Calculated properties

1. Ti8MnPd3In4 [P4/mmm]: DFT-r2SCAN E<sub>form</sub> -0.30 eV atom⁻¹
2. RhNbF8 [R-3m]: r2SCAN+rVV10 E<sub>form</sub> -2.55 eV atom⁻¹
3. FeCoSi [Pnma]: DFT-PBEsol E<sub>form</sub> -0.45 eV atom⁻¹
4. AgCoF<sub>5</sub> [C2/c]: r2SCAN+U E<sub>form</sub> -1.79 eV atom⁻¹
5. Sr<sub>2</sub>HfS<sub>4</sub> [P2<sub>1</sub>/c]: r2SCAN+rVV10 E<sub>form</sub> -2.16 eV atom⁻¹
6. Co<sub>2</sub>IrO<sub>4</sub> [C2/m]: r2SCAN+U E<sub>form</sub> -1.01 eV atom⁻¹
7. Mg2Ti2Se5 [P21/m]: r2SCAN+rVV10 E<sub>form</sub> -1.33 eV atom⁻¹
8. Y2TaO5 [Pnma]: DFT-r2SCAN E<sub>form</sub> -3.48 eV atom⁻¹